At the r2SCAN on r2SCAN+rVV10 geometries level, the 8-cation-layer unsupported (100) slab of anatase TiO2 (space group I41/amd) (lateral cell dimensions optimized, as-cut areas used, no adsorbates) (remark: not checked against measurements; these methods wrongly put other TiO2 phases below rutile) shows a relative energy E_rel (bulk P42/mnm rutile = 0) of 175.5 meV per cation and an energy of the bulk counterpart above bulk rutile (P42/mnm) of -42.5 meV per cation.